HSE06 run on Ruddlesden-Popper strontium orthostannate in No. 139, at 3 GPa finished: volume change = -2.260 %
r2SCAN run on Si5CSn4 in R3m, at 6 GPa finished: volume change = -6.685 %
r2SCAN+D3(BJ) run on triclinic C7H10NO5P in No. 2, at 2 GPa finished: volume change = -8.814 %
r2SCAN run on tetragonal Mn6Mo3CrV2 in No. 107, at 3 GPa finished: volume change = -1.052 %
HSE06+D3 run on trigonal Sn3Hf2S6Se4 in No. 156, at 3 GPa finished: volume change = -9.098 %
r2SCAN run on RuB in P-6m2, at 6 GPa finished: volume change = -1.776 %
PBEsol run on tetragonal NiPtFe2N in No. 123, at 5 GPa finished: volume change = -1.936 %
r2SCAN run on rhombohedral Bi6OsO12 in No. 148, at 4 GPa finished: volume change = -3.796 %
PBEsol run on tetragonal Zn2CoMn in No. 139, at 9 GPa finished: volume change = -5.384 %
r2SCAN run on rhombohedral Al12NiCo3Ta8 in No. 166, at 7.5 GPa finished: volume change = -3.658 %
r2SCAN run on AgCu3Au3In in P-6m2, at 9 GPa finished: volume change = -5.653 %
r2SCAN run on Al5N3PAs in R3m, at 10 GPa (remark: doubtful: the cell's symmetry or starting geometry may have kept it from a lower structure) finished: volume change = -9.870 %